## Nb3Ru intermetallic [Fm-3m]
r2SCAN meta-GGA results
formation energy per atom: -0.24 eV/atom